Simulation summary

Q: What does LC-ωPBE-D3(BJ)/SMD//B3LYP-D4 give for SiH2(GeH3)-H + H2O2 + HCl in water, oxidation at the Si-H bond (cluster model of SiGe) (3 further explicit waters, etchant at 1 mol/L, its parts already together, one-step oxidation) (remark: this method missed its lab check; the change with temperature is unreliable)?
A: The per-bond log10 TST rate (rate in s⁻¹) for 1 M preassociated etchant at T = 80 °C is -12.7.

Q: What does r2SCAN-D4/SMD//B3LYP-D4 give for the aqueous-phase reaction in which peroxyacetic acid oxidizes the Si–H bond of the silicon model cluster SiH2(SiH3)–H (3 further explicit waters, etchant at 1 mol/L, one-step oxidation) (remark: this method missed its lab check; the change with temperature is unreliable; another saddle is lower in this method)?
A: The log10 k (Eyring, per bond, k in s⁻¹, 80 °C, 1 M etchant) is -2.5.

Q: What does LC-ωPBE-D3(BJ)/SMD//B3LYP-D4 give for the cleavage of the W–O bond by HF in water for the WO2(OH)-OWO2OH cluster model of WO3 (2 further explicit waters, etchant at 1 mol/L, a path on which the metal first binds the new group) (remark: this method missed its lab check; the change with temperature is unreliable; a lower path may exist; rough, as its top isn't a saddle; the metal has fewer neighbors than in many solids, so may react far more easily than its film; the metal may hold too few waters; ωB97M-V's barriers on metals are below measured ones; forms with a further bridge, which can be much lower, were left out)?
A: The log10 k (Eyring, per bond, k in s⁻¹, 80 °C, 1 M etchant) is 5.9.

Task: estimate the r2SCAN-D4/SMD//B3LYP-D4 result for the Si(SiH3)3-H + H2O2 reaction (aqueous Si-H oxidation, cluster model of Si) (2 further explicit waters, etchant at 1 mol/L, multistep oxidation) (remark: this method missed its lab check; the change with temperature is unreliable).
Answer: log10 k (Eyring, per bond, k in s⁻¹, 80 °C, 1 M etchant) -6.1

Task: estimate the r2SCAN-D4/SMD//B3LYP-D4 result for the aqueous cleavage of the Si-H bond of SiH2(OH)-H by OH⁻ (3 further explicit waters, etchant at 1 mol/L, associative path) (remark: this method missed its lab check; the change with temperature is unreliable).
Answer: log10 k (Eyring, per bond, k in s⁻¹, 80 °C, 1 M etchant) 4.5

Q: What does PBE0-D3(BJ)/SMD//B3LYP-D4 give for aqueous Si–N cleavage of the SiH(OH)2-NHSiH3 cluster model of SiN_x with water as the reactant and NH3 as the promoter (3 further explicit waters, etchant at 1 mol/L, associative path) (remark: this method missed its lab check; the change with temperature is unreliable; ωB97M-V's Si-N barriers are far below those from measured etch rates)?
A: The log10 k (Eyring, per bond, k in s⁻¹, 80 °C, 1 M etchant) is 3.7.

Q: What does r2SCAN-D4/SMD//B3LYP-D4 give for Si–C bond cleavage by H3PO4 in the low-k organosilicate cluster model Si(OSiH3)2(OH)-CH3 in aqueous solution (3 further explicit waters, etchant at 1 mol/L, direct path with no adduct) (remark: this method missed its lab check; the change with temperature is unreliable)?
A: The log10 k (Eyring, per bond, k in s⁻¹, 80 °C, 1 M etchant) is -14.6 and the log10 k (Eyring, per bond, k in s⁻¹, 160 °C, 1 M etchant) is -11.8.

Q: What does ωB97M-V/C-PCM//B3LYP-D4 give for the wet chemical oxidation of the Si-Ge bond in SiGe (cluster model Si(GeH3)2F-GeH3) by HO2⁻ in water (3 further explicit waters, etchant at 1 mol/L, multistep oxidation) (remark: this method missed its lab check; the change with temperature is unreliable; another of the molecules may react from a side branch more easily; ωB97M-V's barriers for Ge and SiGe are far above those from measured etch rates)?
A: The log10 k (Eyring, per bond, k in s⁻¹, 80 °C, 1 M etchant) is 7.0.